{"compound": "(112̄0) Ga1 H1 Rb1 Sb1 surface", "space_group": "No. 156", "system": "4.4 Å thick film", "method": "DFT (PBEsol)", "surface energy [J/m2]": 0.38}
{"compound": "cation-ordered rock-salt Li₃NbO₄", "system": "zinc at the lithium position (ZnLi), on 1 of 12 sublattice sites", "method": "DFT (PBEsol)", "net spin moment of the cell [μB]": 1, "largest spin moment on one atom [μB]": 0.257}
{"compound": "Ga1 Ru3", "space_group": "No. 194", "method": "MS-B86bl", "remark": "doubtful: the average over energy may be far from the value at the Fermi level itself, and can even change the other way", "density of states within about 0.4 eV of the Fermi level [states/eV per atom]": 1.286}
{"compound": "Nb6Mo5Cu", "space_group": "Immm", "system": "(001) surface, 6.7 Å film", "method": "r2SCAN meta-GGA", "mean distance to the nearest neighbour [Å]": 2.717, "distance between the film's outermost nuclei [Å]": 4.452, "shortest distance between two atoms [Å]": 2.687}
{"compound": "(100) Cd1 Se1 surface", "space_group": "No. 136", "system": "11.1 Å thick film", "method": "HSE06 hybrid DFT", "surface energy [J/m2]": 0.20}
{"compound": "Ag3 Al8 Y3", "space_group": "No. 12", "system": "zinc at the aluminum position (ZnAl) (5-fold site), on 1 of 16 sublattice sites", "method": "DFT (PBEsol)", "density of states within about 0.4 eV of the Fermi level [states/eV per atom]": 0.319}
{"compound": "Cu3 Ni2 Pt1", "space_group": "No. 8", "system": "neutral nickel on the platinum site (NiPt), 36-atom supercell", "method": "DFT (PBEsol)", "remark": "doubtful", "spin polarisation near the Fermi level [%]": -14.32, "largest spin moment on one atom [μB]": 0.273}
{"compound": "C2 Hf1 N2 Ti3", "space_group": "No. 99", "system": "molybdenum at the titanium position (MoTi) (site 1 of 3), on 1 of 12 sublattice sites", "method": "r2SCAN meta-GGA", "substitution energy [eV]": 3.13}